Computed values

compound & case & theory & remark & reaction energy (from the separated reactants to the adsorbed products) [eV] \\
\hline
non-crystalline HfO$_{2}$ with 6.7 surface OH groups per square nanometer & reaction [C2H2N3]* + HfCl4 → Cl* + [C2H2N3]HfCl3* at a full inhibitor layer of 1,2,4-triazole (bound by triazole + OH* → C2H2N3* + H2O; 4.2 per nm²), 1.19 nm² of surface per supercell & optB88-vdW//r2SCAN+rVV10 & not checked against measurements; one patch of a glass that a learned potential made & -1.50 \\